[HSE06] Hf₂Zr₃Sb₃ (space group P6₃/mcm, No. 193), v(Zr)⁰, pure-element reservoirs, 32-atom supercell (remark: doubtful: it includes the strain energy of another functional's geometry): formation energy = 1.09 eV
[PET-OMAD-S (machine-learned potential)] La2Pd2Bi (space group P4/mbm), neutral Bi-on-Pd antisite, 30-atom cell, from the pure elements: formation energy = 0.64 eV
[LAK] Zr₅TaGe₄ (space group P4/m, No. 83), v(Zr)⁰ (4-fold site), pure-element reservoirs, 30-atom supercell (remark: doubtful: it includes the strain energy of another functional's geometry): formation energy = 2.83 eV
[MACE-MPA-0 (machine-learned potential)] TlMnVBr₆ (space group P312, No. 149), Hᵢ⁰, pure-element reservoirs, 27-atom supercell: formation energy = 0.78 eV
[r²SCAN] Zr₂PtGa₂ (space group P4/mbm, No. 127), v(Pt)⁰, pure-element reservoirs, 30-atom supercell: formation energy = 4.07 eV
[LDA] Sc₄P₃Te (space group P6₃/mmc, No. 194), Teᵢ⁰, pure-element reservoirs, 48-atom supercell (remark: doubtful: it includes the strain energy of another functional's geometry): formation energy = 3.23 eV
[r²SCAN] Na2CdMnCl6 (space group R3), neutral Mn interstitial, 30-atom cell, from the pure elements (remark: doubtful): formation energy = 1.59 eV
[HSE06] Ba₂Pt₃PdZn₄ (space group P4̄m2, No. 115), v(Zn)⁰ (site 3 of 3), pure-element reservoirs, 30-atom supercell (remark: doubtful: it includes the strain energy of another functional's geometry): formation energy = 1.21 eV